Formula; Case; Functional; Remark; Relaxation energy (charge 0, from the geometry of charge -1) [eV]; Huang Rhys factor (charge 0, from the geometry of charge -1); Effective phonon energy (charge 0, along the 0/-1 configuration coordinate) [meV]; Relaxation energy (charge -1, from the geometry of charge 0) [eV]; Huang Rhys factor (charge -1, from the geometry of charge 0); Effective phonon energy (charge -1, along the 0/-1 configuration coordinate) [meV]
sapphire (alumina); Cu incorporated on the Al sublattice, net spin 2 μB at charge 0 and 1 μB at charge -1; DD-r2SCAN; such values missed their lab check; 1.25; 18; 59; 1.33; 20; 58